{"compound": "In2GaP2As", "space_group": "Imm2", "system": "-0.75% biaxial strain in the (001) plane", "method": "PBE+D3", "strain energy per atom [meV per atom]": 0.811, "average in-plane stress (tensile positive) [GPa]": -0.694}
{"compound": "LaYAl₂O₆", "space_group": "I-42m", "system": "-1.5% biaxial strain in the (001) plane, other dimensions held", "method": "r²SCAN", "strain energy per atom [meV per atom]": 7.749, "average in-plane stress (tensile positive) [GPa]": -7.731}
{"compound": "Zr4Al3C6", "space_group": "P63/mmc", "system": "+1% uniaxial strain along [11-20]", "method": "PET-OMat-S (machine-learned potential)", "strain energy per atom [meV per atom]": 1.344, "uniaxial tensile stress (negative in compression) [GPa]": 3.431}
{"compound": "GeHf₂O₆", "space_group": "C222", "system": "+0.5% biaxial strain in the (100) plane", "method": "GGA-PBE", "strain energy per atom [meV per atom]": 0.248, "average in-plane stress (tensile positive) [GPa]": 0.406}
{"compound": "wurtzite BeTe", "space_group": "P6₃mc", "system": "-2.4% biaxial strain in the (0001) plane", "method": "GFN1-xTB (tight binding)", "strain energy per atom [meV per atom]": 17.16, "average in-plane stress (tensile positive) [GPa]": -5.533}
{"compound": "TaWO5", "space_group": "Amm2", "system": "+1.5% biaxial strain in the (100) plane", "method": "PET-OMAD-S (machine-learned potential)", "strain energy per atom [meV per atom]": 10.17, "average in-plane stress (tensile positive) [GPa]": 7.697}
{"compound": "Cd7S5Se2", "space_group": "R3m", "system": "-4.5% biaxial strain in the (0001) plane", "method": "GGA-PBE", "strain energy per atom [meV per atom]": 31.80, "average in-plane stress (tensile positive) [GPa]": -4.241}
{"compound": "ZnGeN2", "space_group": "P21/c", "system": "-1.5% biaxial strain in the (001) plane", "method": "GGA-PBEsol", "strain energy per atom [meV per atom]": 5.218, "average in-plane stress (tensile positive) [GPa]": -4.310}
{"compound": "rock-salt TaC", "space_group": "Fm-3m", "system": "-2.4% biaxial strain in the (001) plane", "method": "PET-OMAD-S (machine-learned potential)", "strain energy per atom [meV per atom]": 31.63, "average in-plane stress (tensile positive) [GPa]": -20.43}
{"compound": "Fe2PdNi", "space_group": "P4/mmm", "system": "+3% biaxial strain in the (001) plane", "method": "GGA-PBEsol", "remark": "doubtful", "strain energy per atom [meV per atom]": 18.56}
{"compound": "Ge₃Si₃N₈", "space_group": "Imm2", "system": "+0.75% shear strain between [001] and [010]", "method": "PET-OMAD-S (machine-learned potential)", "strain energy per atom [meV per atom]": 0.417, "σ_shear [GPa]": 1.968}
{"compound": "LaPd2As2", "space_group": "I4/mmm", "system": "+1.5% biaxial strain in the (001) plane", "method": "PET-MAD-S 1.6 (machine-learned potential)", "strain energy per atom [meV per atom]": 3.967, "average in-plane stress (tensile positive) [GPa]": 2.111}
{"compound": "Ga5AlPAs5", "space_group": "P3m1", "system": "+0.5% uniaxial strain along [1-100]", "method": "GFN1-xTB (tight binding)", "strain energy per atom [meV per atom]": 0.137, "uniaxial tensile stress (negative in compression) [GPa]": 0.395}
{"compound": "Ti2PtPdSi2", "space_group": "Pmn21", "system": "-1.2% uniaxial strain along [001]", "method": "GGA-PBE", "strain energy per atom [meV per atom]": 1.850, "uniaxial tensile stress (negative in compression) [GPa]": -3.247}
{"compound": "Si3GeSn2", "space_group": "Cm", "system": "-0.75% uniaxial strain along [001]", "method": "GGA-PBEsol", "strain energy per atom [meV per atom]": 0.483, "uniaxial tensile stress (negative in compression) [GPa]": -0.798}
{"compound": "SrPbTi₂O₆", "space_group": "P4/mmm", "system": "+1% biaxial strain in the (001) plane", "method": "DFT-LDA", "strain energy per atom [meV per atom]": 2.656, "average in-plane stress (tensile positive) [GPa]": 3.893}
{"compound": "Sr2HfSnO6", "space_group": "I4/m", "system": "-1.5% biaxial strain in the (001) plane", "method": "GGA-PBEsol", "strain energy per atom [meV per atom]": 6.041, "average in-plane stress (tensile positive) [GPa]": -4.657}
{"compound": "CuPt-ordered InGaAs₂", "system": "+1.2% biaxial strain in the (0001) plane", "method": "GGA-PBEsol", "strain energy per atom [meV per atom]": 2.737, "average in-plane stress (tensile positive) [GPa]": 1.486}
{"compound": "CdInAlO4", "space_group": "R3m", "system": "-1% uniaxial strain along [0001]", "method": "MACE-MPA-0 (machine-learned potential)", "strain energy per atom [meV per atom]": 0.779, "uniaxial tensile stress (negative in compression) [GPa]": -1.965}
{"compound": "Al₃P₂As", "space_group": "P3m1", "system": "+0.5% uniaxial strain along [0001]", "method": "GGA-PBEsol", "strain energy per atom [meV per atom]": 0.225, "uniaxial tensile stress (negative in compression) [GPa]": 0.730}
{"compound": "ScInN₂", "space_group": "P3m1", "system": "+0.75% biaxial strain in the (0001) plane", "method": "GGA-PBEsol", "strain energy per atom [meV per atom]": 0.978, "average in-plane stress (tensile positive) [GPa]": 1.457}
{"compound": "Sn5Si7", "space_group": "Cm", "system": "+2% biaxial strain in the (001) plane, other dimensions held", "method": "PET-OMAD-S (machine-learned potential)", "strain energy per atom [meV per atom]": 8.903, "average in-plane stress (tensile positive) [GPa]": 2.677}
{"compound": "Hf₃ZrO₈", "space_group": "Amm2", "system": "-0.8% biaxial strain in the (100) plane", "method": "GGA-PBEsol", "strain energy per atom [meV per atom]": 1.510, "average in-plane stress (tensile positive) [GPa]": -2.556}
{"compound": "Y₃Sc₄N₇", "space_group": "Cm", "system": "-1% biaxial strain in the (001) plane", "method": "r²SCAN", "strain energy per atom [meV per atom]": 3.776, "average in-plane stress (tensile positive) [GPa]": -4.466}
{"compound": "Zn₂SiGeN₄", "space_group": "Pc", "system": "+1% biaxial strain in the (001) plane", "method": "MACE-MPA-0 (machine-learned potential)", "strain energy per atom [meV per atom]": 2.411, "average in-plane stress (tensile positive) [GPa]": 3.423}
{"compound": "InGa₂AlP₄", "space_group": "Cm", "system": "+2% biaxial strain in the (010) plane", "method": "GGA-PBE", "strain energy per atom [meV per atom]": 8.290, "average in-plane stress (tensile positive) [GPa]": 3.010}
{"compound": "Hf₃ZrS₃Se₅", "space_group": "P3m1", "system": "+2.4% biaxial strain in the (0001) plane", "method": "PET-OMAD-S+D3(BJ) (machine-learned potential)", "strain energy per atom [meV per atom]": 10.13, "average in-plane stress (tensile positive) [GPa]": 3.047}
{"compound": "LaLuO₃", "space_group": "P3m1", "system": "-0.75% uniaxial strain along [11-20]", "method": "PET-OMat-S (machine-learned potential)", "strain energy per atom [meV per atom]": -0.101, "uniaxial tensile stress (negative in compression) [GPa]": 0.281}
{"compound": "rh-In₂O₃", "system": "+2% biaxial strain in the (11-20) plane, other dimensions held", "method": "GGA-PBEsol", "remark": "doubtful", "strain energy per atom [meV per atom]": 10.30}
{"compound": "Zn₄S₃Se", "space_group": "P3m1", "system": "-1% uniaxial strain along [0001]", "method": "PET-MAD-S 1.6 (machine-learned potential)", "strain energy per atom [meV per atom]": 0.705, "uniaxial tensile stress (negative in compression) [GPa]": -1.136}
{"compound": "double perovskite Ba₂ScNbO₆", "system": "+0.8% biaxial strain in the (001) plane", "method": "PET-OMat-S+D3(BJ) (machine-learned potential)", "strain energy per atom [meV per atom]": 1.715, "average in-plane stress (tensile positive) [GPa]": 2.373}
{"compound": "alpha-TiO", "space_group": "C2/m", "system": "-1% biaxial strain in the (001) plane", "method": "GGA-PBEsol", "strain energy per atom [meV per atom]": 2.950, "average in-plane stress (tensile positive) [GPa]": -4.556}